According to r2SCAN+rVV10//rev-vdW-DF2, the surface step CH3C* + O* → CH2C* + OH* on the (100) face of iridium (remark: not checked against measurements) has an energy of reaction with all species adsorbed separately of -0.02 eV.
According to rev-vdW-DF2, the dissociation of adsorbed HCOOH into adsorbed CHOH and O on Cl-precovered Rh(211) (5.6 Cl atoms per nm²) (slab area 1.07 × 10⁻¹⁴ cm² per cell) (remark: not checked against measurements) has an energy of reaction with all species adsorbed separately of 0.74 eV.
At the optB88-vdW//rev-vdW-DF2 level, the reaction Cu(P(CH3)3)(Cp)* + H* → Cu(P(CH3)3)* + CpH* on Al/Cu-terminated θ-CuAl2(101) (remark: this method puts whole depositions too far uphill; a bond is so stretched that an adsorbate may be little more than its pieces) shows an energy of reaction with all species adsorbed separately of -0.46 eV.
At the RPBE//rev-vdW-DF2 level, the reaction CH3CH2OH* + I* → CH3CH2O* + HI* on Mo(110) precovered with 5.3 I per nm² (slab area 1.12 × 10⁻¹⁴ cm² per cell) (remark: not checked against measurements; the layer rearranges into a higher form than its reference, and a lower one may exist) shows an energy of reaction with all species adsorbed separately of 1.13 eV.
At the rev-vdW-DF2 level, *CH3NH2 → *CH3NH + *H on NiAl(100) (Al-terminated) (remark: not checked against measurements) shows an energy of reaction with all species adsorbed separately of -0.87 eV.
At the rev-vdW-DF2 level, the conversion of adsorbed HCHO to adsorbed CH2 plus adsorbed oxygen on Ru(0001) covered beforehand by 1.3 hfac per nm² (1.59 nm² cell, hfac: hexafluoroacetylacetonate) (remark: not checked against measurements) shows an energy of reaction with all species adsorbed separately of -1.24 eV.
At the RPBE//rev-vdW-DF2 level, the reaction SiH3Cl* → SiH2Cl* + H* on Si-terminated IrSi(011) (axes b < a < c) precovered with 2.5 CH2CHCH2 per nm² (slab area 1.57 × 10⁻¹⁴ cm² per cell) (remark: not checked against measurements) shows an energy of reaction with all species adsorbed separately of -1.37 eV.
According to rev-vdW-DF2 on r2SCAN+rVV10 geometries, the reaction Al-O + HCl → Al-Cl + H-O of one molecule with one Al-O bond in vitreous Al3O3N (on average for 3 bonds taken as representative) (remark: the same calculation in r2SCAN+rVV10 missed its lab check on reaction energies; a learned potential made the glass; the search is unsure in glasses with a metal; many such bonds gave no path; at some sites the attacked bond doesn't fully break) has a ΔEr with respect to the isolated gas molecule and the empty glass host (exothermic if < 0) of 2.64 eV.
At the HSE06-D3(BJ)//r2SCAN+rVV10 with a ωB97M-V cluster correction level, the reaction O-H* + O-Ge(OH)3* → (O)2Ge(OH)2* + H2O (condensation; following O-H* + GeCl4 → O-GeCl3* + HCl and then O-GeCl3* + H2O → O-GeCl2(OH)* + HCl and then O-GeCl2(OH)* + H2O → O-GeCl(OH)2* + HCl and then O-GeCl(OH)2* + H2O → O-Ge(OH)3* + HCl; the grafted Ge is bonded to one O of the surface) on SiO2 (amorphous, OH coverage 4.1 nm⁻²) (simulation box cross-sectional area: 1.45 nm2) (remark: not checked against measurements; one patch of a glass that a learned potential made) shows a reaction energy ΔE with the products at infinite separation of 0.26 eV.
At the HSE06-D3(BJ)//r2SCAN+rVV10 level, the etch step *TiF + *O + HF(g) + H2O(g) → *TiF-F + *O-H + H2O(g) (HF splitting its H-F bond over TiF and O, with H2O as the proton's relay) on surface-fluorinated rutile TiO2(110) with F coverages of 5.2 nm⁻² (terminal) and 5.2 nm⁻² (bridging) (periodic surface cell, 1.15 nm² in area) (remark: not checked against measurements; sensitive to the slab's thickness; the product is barely a minimum; the surface is metastable, as it has a lower form) shows a reaction energy from the separated reactants to the adsorbed products, before desorption of 0.29 eV.
According to RPBE//rev-vdW-DF2, the reaction Al(MeCp)(CH3)* → Al(MeCp)* + CH3* on Al-terminated D023-ZrAl3(110) (remark: this method puts whole depositions too far uphill) has an energy of reaction with all species adsorbed separately of -0.31 eV.
According to r2SCAN+rVV10, the reaction O-H* + MgCp2 → O-Mg(C5H5)* + CpH (first ligand exchange) on hydroxylated α-Al2O3 (0001) with terminal and bridging OH densities of 5.1 and 5.1 nm⁻² respectively (simulation box cross-sectional area: 1.37 nm2) (remark: not checked against measurements; other bonds change too) has a ΔE from infinitely separated reactants to infinitely separated products of -1.01 eV, a reaction energy from isolated reactants to adsorbed products (before desorption) of -1.84 eV and a gaseous product desorption energy of 0.83 eV.
At the optB88-vdW//rev-vdW-DF2 level, the reaction HfCp(NH)* → Hf(Cp)* + NH* on Hf/N-terminated HfN(100) (remark: this method puts whole depositions too far uphill) shows an energy of reaction with all species adsorbed separately of 2.00 eV.
At the r2SCAN+rVV10 level, the reaction C-C + HBr → C-Br + H-C of one molecule with one C-C bond in a-C:H with 36 at.% H (modeled as C96H54) (at one 1.58 Å bond picked for a low transition state, with the attacked C bonded to 4 C, and the leaving C to 1 H and 2 C at angles of 110° and 125° to the bond) (remark: this method missed its lab check on reaction energies; the glass is a bond-switching model) shows a ΔEr with respect to the isolated gas molecule and the empty glass host (exothermic if < 0) of 0.20 eV.
According to r2SCAN+rVV10//rev-vdW-DF2, the reaction Al(iPr-amd)(C2H5)2* → Al(iPr-amd)(C2H5)* + C2H5* on Al-terminated Ni2Al3(10-11) (iPr-amd: N,N'-diisopropylacetamidinate) (remark: this method puts whole depositions too far uphill) has an energy of reaction with all species adsorbed separately of -1.01 eV.
According to r2SCAN+rVV10, the etch step (*Si)(*SiH)SiF2 + F2(g) → (*Si)SiF3 + *SiHF (F2 breaking the Si-Si chain bond; once the site has reacted with 1 HF) on Si(110), with one H on each top Si atom (1.25 nm² cell) (remark: not checked against measurements; the molecule's second half may instead land elsewhere or escape) has an energy of the product state with respect to the non-interacting reactants of -7.61 eV.
According to rev-vdW-DF2, the MoSi2(110) surface step CHCHCHC(a) → CCHCHC(a) + H(a) (tetragonal phase, Mo/Si-terminated) (remark: not checked against measurements) has an energy of reaction with all species adsorbed separately of 0.03 eV.
According to HSE06-D3(BJ)//r2SCAN+rVV10 with a ωB97M-V cluster correction, the etch step (*Ge)GeF3 + H2O(g) → *GeH + GeF3(OH)(g) (H2O breaking the last Ge-Ge back bond; once the site has reacted with 2 F2) on F-Ge(110) surface with each top Ge atom singly terminated (simulation box with 1.36 nm² in-plane area) (remark: not checked against measurements; may include the relief of strain in an etched pit; other bonds change too) has a relative energy of the separated products (separated reactants = 0) of -0.09 eV, a reaction energy from separated reactants to adsorbed products of -0.68 eV and a desorption energy of the gas-phase product of 0.59 eV.
At the r2SCAN on r2SCAN+rVV10 geometries level, the reaction Si-O + H2S → Si-SH + H-O of one molecule with one Si-O bond in OSG network (SiCOH) of composition Si22C22O33H66 with as many CH3 groups as silicon atoms (minimum over the sampled bonds of this type) (remark: the same calculation in r2SCAN+rVV10 missed its lab check on reaction energies; the glass is a bond-switching model) shows a ΔEr with respect to the isolated gas molecule and the empty glass host (exothermic if < 0) of 0.30 eV.
At the optB88-vdW//rev-vdW-DF2 level, the reaction Si3H8* → SiH3SiHSiH3* + H* on Ni/Si-terminated NiSi(111) precovered with 1.9 (Cp) per nm² (slab area 1.54 × 10⁻¹⁴ cm² per cell) (remark: not checked against measurements) shows an energy of reaction with all species adsorbed separately of -1.41 eV.
According to optB88-vdW//rev-vdW-DF2, SiHCl3* → SiCl3* + H* on Si-terminated TaSi2(10-12) with 7.9 Si/nm² preadsorbed (slab area 1.53 × 10⁻¹⁴ cm² per cell) (remark: not checked against measurements) has an energy of reaction with all species adsorbed separately of -0.05 eV.
According to r2SCAN on r2SCAN+rVV10 geometries, the reaction Zr-O + CH3OH → Zr-OCH3 + H-O of one molecule with one Zr-O bond in vitreous ZrO2 (minimum over the sampled bonds of this type) (remark: the same calculation in r2SCAN+rVV10 missed its lab check on reaction energies; a learned potential made the glass; the search is unsure in glasses with a metal; the attacked bond doesn't fully break) has a ΔEr with respect to the isolated gas molecule and the empty glass host (exothermic if < 0) of 0.20 eV.
At the RPBE//rev-vdW-DF2 level, the reaction cyclo[CCCCCHCH]* → CCCHCHCC* on Si/Ti-terminated Ti5Si3(0001) (remark: not checked against measurements; the program warned about an electronic state) shows an energy of reaction with all species adsorbed separately of -0.43 eV.